r²SCAN gives Cu substituting for Co (16-fold site) in HfCo5 (space group F-43m) (1 in 20) (remark: doubtful: it includes the strain energy of another functional's geometry) a substitution energy of 0.13 eV.
HSE06 predicts that Ge substituting for Al in SrGa3Al4 (space group P4/mmm) (1 in 16) (remark: doubtful) has a substitution energy of 0.44 eV.
r2SCAN+D3(BJ)-ATM gives Re substituting for Al in CsCl-type rhodium aluminide (1 in 16) a substitution energy of 4.56 eV.
optB88-vdW gives Br substituting for S (site 4 of 4) in Ta₂NbWS₈ (space group Pmm2, No. 25) (1 in 32) (remark: doubtful: it includes the strain energy of another functional's geometry) a substitution energy of -0.05 eV.